* beta-silicon nitride, oxygen–oxygen defect pair (O_N–O_i), charge 0, spin 1/2, on the N site with 3 Si at a mean 1.73 Å, about Cs symmetry, nucleus: N with 3 Si at 1.77 Å, 2.22 Å from the atom with the most spin: r2SCAN on HSE06 geometries ¹⁴N NQCC -0.51 MHz, Voronoi atomic spin population ρ 0.294 electrons
* AlN (aluminum nitride), substitutional carbon impurity at the nitrogen site, charge +2, spin 1/2, about Cs symmetry, nucleus: N with 4 Al at 1.84 to 1.91 Å, 3.16 Å from the atom with the most spin, mean of 2 alike: PBEsol on HSE06 geometries (remark: this charge is never the stable one; the ground state is unsure; the sign means little, as η is near 1) ¹⁴N NQCC -0.37 MHz